Computed values

ordered In0.25Ga0.75S (space group #160) by r2SCAN meta-GGA → CBM effective mass 0.22 m_e
C4H3F2N (space group #61), under an applied pressure of 2 GPa by vdW-DF3-opt1 → CBM effective mass 0.65 m_e
rock-salt magnesium sulphide (space group #225) by GGA-PBEsol → CBM effective mass 0.34 m_e
Ca4N4Ti (space group #2) by GGA-PBEsol → CBM effective mass 0.51 m_e
rhombohedral double perovskite Ba2BiO6Ta by GLLB-SC (remark: doubtful: the cell's symmetry or starting geometry may have kept it from a lower structure) → CBM effective mass 0.60 m_e
β-krypton difluoride, under an applied pressure of 2 GPa by MGGAC (remark: doubtful) → CBM effective mass 1.20 m_e
C2GeN2Se2 (space group #2) by r2SCAN+rVV10 → CBM effective mass 0.70 m_e
C7H7NO2S4 (space group #14), under an applied pressure of 2 GPa by PBEsol+D3(BJ) (remark: doubtful) → CBM effective mass 3.08 m_e
Br2ISc (space group #12) by rev-vdW-DF2 → CBM effective mass 1.17 m_e
Cd3GeS3Te (space group #38), -4.5% biaxial strain parallel to (001), zero out-of-plane strain by r2SCAN meta-GGA → CBM effective mass 0.35 m_e
C4H6O2S2 (space group P-1) by rVV10 (remark: doubtful) → CBM effective mass 4.06 m_e
Ca2LaAuSe4 (space group Cmmm) by GGA-PBEsol → CBM effective mass 0.22 m_e
SSeZr (space group #31) by r2SCAN+rVV10 → CBM effective mass 0.70 m_e
rhombohedral Lu6MoO12 (space group #148), -3% strain along the [0001] axis, no transverse cell relaxation by r2SCAN meta-GGA (remark: doubtful) → CBM effective mass 4.29 m_e
BePb3S4 (space group #121) by DFT-LDA (remark: doubtful: the gap is so narrow that the bands may be inverted) → CBM effective mass 0.92 m_e
MnO6SrW (space group #149) by SCAN+rVV10 (remark: doubtful) → CBM effective mass 7.25 m_e